{"formula": "Si(100)-(2×1), with one F on each dimer atom", "case": "etch step F2(g) → F (on a further Si) + F (on its neighbour Si and a further Si), with the surface's Si-Si parted (the first reaction of F2 near the Ge-Si back bond of (*Si)2GeF2; once the site has reacted with 1 F2; Ge in place of the reacting Si atom), 1.18 nm² cell", "xc": "RPBE//r²SCAN+rVV10", "remark": "r2SCAN+rVV10 missed its lab check on barriers; another bond may react more easily; the saddle may be that of another motion", "activation barrier (from the adsorbed state) [eV]": 0.06, "transition-state energy (relative to the separated reactants) [eV]": 0.28, "reverse barrier [eV]": 4.85, "overall barrier (largest rise from any state to a later one) [eV]": 0.28}
{"formula": "amorphous SiO2 with an OH coverage of 4.1 nm⁻²", "case": "etch step (*O)3Si(OH) + COF2(g) → (*O)3SiF + COF(OH)(g) (COF2 replacing OH), at a site where one Si atom starts bonded to O at 1.59, O at 1.61, O at 1.64, O at 1.65 Å, 1.45 nm² cell", "xc": "ωB97M-V//r²SCAN+rVV10 with a CCSD(T) cluster correction", "remark": "r2SCAN+rVV10 missed its lab check on barriers; one patch of a glass that a learned potential made; one site of one small amorphous model; the surface is metastable, as it has a lower form", "activation barrier (from the adsorbed state) [eV]": 1.65, "transition-state energy (relative to the separated reactants) [eV]": 1.19, "reverse barrier (from the adsorbed products) [eV]": 2.28}